r2SCAN run on ordered Sr0.5Ca0.5O [No. 141] finished: enthalpy of formation = -3.06 eV atom⁻¹
r2SCAN run on K3GdSi2O7 [P63/mcm] finished: enthalpy of formation = -2.91 eV atom⁻¹